First-principles data

Compound; System; Theory; Remark; Result
reaction Hf(MeCp)2(NH2)* → Hf(MeCp)2(NH)* + H* on Hf/N-terminated HfN(100); -; harmonic transition-state theory on r2SCAN+rVV10//rev-vdW-DF2; "the same calculation in rev-vdW-DF2 missed its lab check on barriers; an adsorbate's ring lies on the surface, and has nearly left its metal"; log10 of the reverse reaction rate per site in s⁻¹ at unit coverages and 300 °C -7.9
the first transition state in the aqueous cleavage of the Hf-O bond of Hf(OH)3-OHf(OH)3 (a cluster model of HfO2) by F⁻; "6 further explicit waters, etchant at 1 mol/L, a path on which the metal first binds the new group; at this point: Hf-F forms"; B3LYP-D4/C-PCM; -; "Hf–O distance to the leaving group 2.213 Å; magnitude of the unstable-mode frequency 88 cm⁻¹; length of the forming Hf–F bond 2.818 Å; bond angle between the attacking and departing groups 62 degrees"